reaction between adsorbed Al(CH3CH(CH2)CH3)3Cl and adsorbed ScCl2 that produces adsorbed Al(CH3CH(CH2)CH3)2Cl and adsorbed Sc(CH3CH(CH2)CH3)Cl2 on Al3Sc(111) terminated by aluminum and scandium by optB88-vdW//rev-vdW-DF2 (remark: this method puts whole depositions too far uphill) -> energy of reaction with all species adsorbed separately -0.79 eV
gas-phase electron-impact dissociative ionization SnH3(SH) + e⁻ → H⁺ + SnH2(SH) + 2e⁻ by B2GP-PLYP-D3(BJ)//ωB97X-D3(BJ) (remark: not checked against measurements) -> thermodynamic energy threshold E_thr at 0 K 16.59 eV
coincidence interface of Ru(0001) with O-terminated α-quartz SiO2(0001), matched at 13:4 surface cells, rotated by 13.9°, SiO2 strained by -0.9% and -0.9% by r2SCAN (remark: not checked against measurements; an idealized interface; the bare oxygen-rich face may have a lower form; its electronic or magnetic state is unsure) -> cleavage work within the ruthenium, leaving the interfacial ruthenium layer attached 5.56 J/m²
gaseous BF(OH), name: fluoro(hydroxo)boron by ωB97M-V without VV10//ωB97X-D3(BJ) (remark: not checked against measurements) -> mean static electronic polarizability volume α′ 3.60 Å³
H in place of one Si atom 3.0 Å below the Co/Si-terminated CoSi(100) surface, H sits at the side of the vacancy, whose formation is included by rev-vdW-DF2 (remark: this method missed its lab check on pure metals) -> E_segr from a like site at 4.4 Å depth to this site (negative if exothermic) 0.02 eV
Mo(110) (clean surface), C atom (in C6H14N; bonded to 3 H and C; one of 4 alike) of the adsorbed product of the step SiH3(NiPr2) → SiH3* + NiPr2*, coverage 0.89 per nm² by PBEsol ΔSCF on r2SCAN+rVV10 geometries (remark: its lab check passed, but had no case like this; the product may have lower forms) -> C 1s binding energy (referenced to the Fermi level, calibrated to one measured line) 284.93 eV
bare W(110), reaction [C2H3O2]* + HfCpCl3 → Cl* + [C2H3O2]Hf(C5H5)Cl2* (HfCpCl3 = trichloro(cyclopentadienyl)hafnium) at a full inhibitor layer of acetic acid (bound by AcOH → C2H3O2* + ½ H2; 7.4 per nm²), 1.48 nm² cell, gas at 10 Pa by transition-state theory on rev-vdW-DF2//r2SCAN+rVV10 (remark: not checked against measurements; from a constrained structure, not a true saddle; the final products' energy is unknown; with estimated vibrations) -> log10(r_net / s⁻¹) per site at 150 °C, competing reactions neglected -53.1, log10(r_net / s⁻¹) per site at 250 °C, competing reactions neglected -43.3, log10(r_net / s⁻¹) per site at 350 °C, competing reactions neglected -36.6
isolated Ca⁰–Ba⁰ atom pair, lowest electronic state found, classical scattering by the repulsive part of the potential, by centre-of-mass energy by scalar-relativistic PBE0 (remark: not checked against measurements) -> momentum-transport cross section for collisions at 100 eV 5.11 Å², momentum-transport cross section for collisions at 300 eV 2.99 Å²